crystal	symmetry	system	functional	result
tetragonal InTlCu2Se4	#82	-1.2% axial strain in the [001] direction	GGA-PBE	lattice constant a 5.938 Å; lattice constant c 11.79 Å; density 6.091 g/cm³; mean distance to the nearest neighbour 2.505 Å; shortest distance from Cu to its first shell of neighbours 2.439 Å; longest distance from Cu to its first shell of neighbours 2.447 Å
monoclinic Fe2Cr2Li3O8	#12	-	PBE+U	net magnetic moment 1.00 μB/atom
cubic InPt4La	#216	-0.5% isotropic strain within the (001) plane	GGA-PBEsol	density 15.49 g/cm³; mean distance to the nearest neighbour 2.831 Å; shortest distance from Pt to its first shell of neighbours 2.670 Å; longest distance from Pt to its first shell of neighbours 2.714 Å; strain normal to the (001) plane 0.602 %
WMoO6	P4mm	+2% biaxial strain in the (001) plane	r²SCAN	calculated band gap 0.44 eV